ωB97X-D3(BJ) run on gaseous RuH(CH3O)(CH3)Cp(CO) finished: magnitude of the dipole moment = 4.01 D
RPBE run on Ge-I, S–S defect pair (SGe–SGe), q = +2, D_3d, experimental lattice constants finished: average S–Ge bond length (3 bonds) for the second of the defect's two S atoms (64-site supercell, single k-point) = 2.387 angstrom, interatomic distance d_S–Ge averaged over 3 Ge atoms adjacent to one member of the defect's S pair (single-k-point calculation, 64-site supercell) = 2.387 angstrom
rev-vdW-DF2 run on reaction Rh(acac)(cod)* → Rh(cyclo[CH2CH2CHCHCH2CHCHCH])(acac)* + H* on Rh(211) precovered with 11.2 B per nm², 1.78 nm² cell, acac: acetylacetonate, cod: 1,5-cyclooctadiene (remark: this method missed its lab check on clean surfaces' barriers; the barrier may be far too high, as the path may not begin at the reactant's lowest pose; the clean surface was searched harder than the layer; it binds differently on the clean surface) finished: transition-state energy relative to that on the clean surface, both referenced to the gas phase = 0.98 eV
HSE06 run on H_i near the a-Al2O3/bixbyite In2O3(001) interface, 2.6 Å into the bixbyite In2O3 from interface 2, bonded to 1 O at charge +1, bonded to 1 Al + 1 In at charge -1 (remark: one site in one model; shallow levels aren't counted) finished: charge state stable throughout the bixbyite In2O3 bandgap = 1 e
HISS run on O vacancy with added OH near the interface of nitrided SiO2 on the polar faces of 4H-SiC, 0.9 Å into nitrided a-SiO2 from interface 1 (Si-face 4H-SiC(0001)/SiO2) (remark: one site in one model; shallow levels aren't counted; a lower structure may be missing) finished: stable charge state q at E_F = E_V (4H-SiC) = 1 e, stable defect charge in the n-type limit (E_F = E_CBM) of 4H-SiC = -1 e
r2SCAN+rVV10 run on Ru(0001) covered by a quarter monolayer of hcp-hollow O in a (2×2) structure, band of the skeletal bend at C bonded to three C, Pt and Ru (mixed with the C-C stretch of CH2 bonded to C and Ru; rock of CH2 bonded to C and Ru; the highest in wavenumber of 4 such; one mode per cell) at the reacting site after the step Pt(MeCp)Me3 → C9H15Pt* + H* (Pt(MeCp)Me3 dissociates at a C-H bond of the ring's methyl), cell covering 1.0 square nanometres (remark: the product may have lower forms) finished: relative contribution of the named vibration to the band = 20 %
r²SCAN run on NbP in I41md, free-standing 0.66 nm thick (112) film, 6 atomic layers, unlike faces with the top one Nb-terminated, with 3.4 Cl atoms/nm² adsorbed in an ordered layer on the top face, 300 K, current along [1-10], by projection on atomic spheres (remark: magnetic here, unlike the bulk, perhaps spuriously; functionals differ widely on its moments) finished: fraction of the ballistic conductance carried by the adsorbed Cl atoms = 1.0 %, ballistic conductance projected onto layer 1 from the top (Nb), normalised to the total = 42.1 %, ballistic conductance projected onto layer 2 from the top (P), normalised to the total = 2.8 %, ballistic conductance projected onto layer 3 from the top (Nb), normalised to the total = 16.2 %, ballistic conductance projected onto layer 4 from the top (P), normalised to the total = 0.9 %, ballistic conductance projected onto layer 5 from the top (Nb), normalised to the total = 34.0 %
PBEsol run on single Ga atom adsorbed on monolayer 1T-PtSe2 (remark: the same calculation in r2SCAN+rVV10 missed its lab check on metal adatoms) finished: E_ads (vs. isolated atom, negative = bound) = -2.029 eV
r2SCAN+rVV10 run on SiO2(0001) (α-quartz) bearing 9.7 F nm⁻², etch step (*O)2SiF2 + Cl(g) → (*O)SiClF2 + *O• (Cl• breaking the Si-O back bond, from the Si side), simulation cell with a 1.44 nm² cross-section parallel to the surface finished: zero-point energy correction to the activation barrier, relative to the adsorbed state = -0.05 eV
r2SCAN ΔSCF on r2SCAN+rVV10 geometries run on HfO2(-111) (monoclinic, clean surface), Br atom (bonded to O of the surface) of reacted Br2 (split into Br (on Hf) and Br (on O)), 0.76 nm⁻² coverage (remark: not checked against measurements; other products may be lower; less sure, as electrons probably drifted into a level that the hole pulls down) finished: Br 3d5/2 core-electron binding energy shift (ΔCEBE) relative to Br bound to Br in an isolated Br2 molecule = -1.50 eV, final-state relaxation contribution to the Br 3d5/2 chemical shift referenced to Br bonded to Br in the free Br2 molecule = -1.65 eV
harmonic transition-state theory on optB88-vdW//rev-vdW-DF2 run on reaction Ni(iPr-amd)2* → Ni(CH3CH(CH2)NC(CH3)NCH(CH3)CH3)(iPr-amd)* + H* on Al/Ni-terminated NiAl(110) precovered with 21.9 Ni per nm², 1.64 nm² cell, iPr-amd: N,N'-diisopropylacetamidinate (remark: the same calculation in rev-vdW-DF2 missed its lab check on clean surfaces' barriers; the barrier may be far too high, as the path may not begin at the reactant's lowest pose; the surface itself rearranges; the program warned about an electronic state; may be too fast, as any rise to the separated fragments isn't counted) finished: 200 °C forward rate constant, log10(k/s⁻¹) = 1.0, 300 °C forward rate constant, log10(k/s⁻¹) = 3.1, 400 °C forward rate constant, log10(k/s⁻¹) = 4.5
rev-vdW-DF2 run on transition state for diffusion of O into the Si-terminated C49-TiSi2(021) surface, axes a < c < b, the most weakly bound atom of an adsorbed layer of 4.9 O atoms/nm² (4 per cell), with the others left on the surface, between its most stable site on the surface and that up to 2.37 Å deep (remark: the real surface would probably be partly covered by its own adatoms) finished: vibrational wavenumber of O in the frozen host (lower of two modes normal to the path) = 264 cm^-1, higher frequency of the two O modes orthogonal to the reaction coordinate in a rigid host = 672 cm^-1